Simulation summary

- ZrTeSe4 (C2/m), (100) in-plane biaxial strain of +3%: r²SCAN+rVV10 electron effective mass 0.13 m_e
- Li2Ta2Se3S (P3m1): PBEsol electron effective mass 0.44 m_e
- LiBiO2 (P4/nmm): MGGAC electron effective mass 0.24 m_e
- BaSrGe2Se4 (P2/m): PBEsol electron effective mass 0.22 m_e
- NaLaRuH6 (F-43m): r²SCAN electron effective mass 0.75 m_e
- HfTi3O8 (Immm), uniaxial [100] strain of +0.8%: r²SCAN+D3(BJ)-ATM (remark: doubtful) electron effective mass 1.10 m_e
- Zn2CdSe3 (Cmc21): r²SCAN electron effective mass 0.12 m_e
- X2-yttrium orthosilicate, +2% (001) biaxial strain, out-of-plane dimension fixed: r²SCAN electron effective mass 0.57 m_e
- sodium selenide (Pn-3m), keeping the Ag2Se lattice: HSE06 electron effective mass 0.29 m_e
- KAu2P (I-42d), (001) in-plane biaxial strain of +1.5%: MGGAC electron effective mass 0.22 m_e
- Ag2UF6 (P-62m): HISS electron effective mass 0.57 m_e
- Sn3SiS4Se4 (P2/m), +1.5% (100) biaxial strain, out-of-plane dimension fixed: HLE17 electron effective mass 0.50 m_e
- Ca2LaCuSe4 (Cmmm): r²SCAN (remark: doubtful) electron effective mass 0.56 m_e
- C15H10O2 (P-1): r²SCAN-L (remark: doubtful) electron effective mass 3.65 m_e
- GaBN2 (P-4m2), uniaxial [110] strain of +2%: PBEsol (remark: doubtful: the result may have an error that comes from the set-up or the analysis) electron effective mass 0.46 m_e
- La2FeAlO6 (C2/m), (001) in-plane biaxial strain of +3%: r²SCAN (remark: doubtful) electron effective mass 2.58 m_e
- Ba2GaNbO6 (Fm-3m): PBEsol (remark: doubtful) electron effective mass 1.58 m_e
- CdZnSSe (R3m), +1.12% shear strain between [1-100] and [0001]: PBEsol electron effective mass 0.10 m_e
- ZnInAlSeTe3 (P1): r²SCAN electron effective mass 0.39 m_e
- C6H2Cl4 (P21/c): LDA electron effective mass 2.87 m_e
- LiGe2P3 (Cc): optPBE-vdW electron effective mass 0.24 m_e
- C2H8N2 (P21/c), at 4 GPa: r²SCAN+D4 electron effective mass 0.57 m_e
- C2H6Hg (P21/c): r²SCAN+rVV10 electron effective mass 0.94 m_e
- Nb2O5 (P-1), at 16 GPa: r²SCAN+D3(BJ) electron effective mass 1.27 m_e [lab value: Nb2O5 (phase not stated) at ambient pressure: electron mass = 3 m_e (density-of-states)]